{"compound": "model 3 of an O vacancy near the interface of SiO2 on polar 4H-SiC faces", "system": "5.6 Å into the amorphous SiO2 from interface 1, the Si face, (0001), of 4H-SiC against SiO2, total charge 0, reaction: Si-Si + H2 → Si-H + H-Si", "method": "r2SCAN", "remark": "one path at one site in one model; may include a change elsewhere in the stack; not checked against measurements", "forward barrier [eV]": 1.93, "reverse barrier [eV]": 3.33, "reaction energy (final less initial state) [eV]": -1.40}